Computed values

According to CCSD(T)//ωB97X-D3(BJ), the gas-phase dissociative ionization e⁻ + Si(allyl)H3 → Si(allyl)H2⁺ + H + 2 e⁻ (remark: not checked against measurements) has a 0 K thermochemical threshold energy of 10.45 eV.